PBEsol run on Sc₂Al as a non-crystalline solid, from a melt-quench simulation (remark: a learned potential made the glass) finished: representative Al-to-nearest-Al distance = 2.73 Å, typical Al-to-nearest-Sc distance = 2.81 Å, representative Sc-to-nearest-Sc distance = 3.03 Å
PBEsol run on Ta₃₆Al₂₄C₄₀ as a non-crystalline solid, from a melt-quench simulation (remark: some light atoms bonded to each other; a learned potential made the glass) finished: representative Al-to-nearest-Al distance = 2.66 Å, typical Al-to-nearest-Ta distance = 2.74 Å, typical Al-to-nearest-C distance = 2.04 Å, representative Ta-to-nearest-Ta distance = 2.89 Å, typical Ta-to-nearest-C distance = 2.12 Å, representative C-to-nearest-C distance = 2.79 Å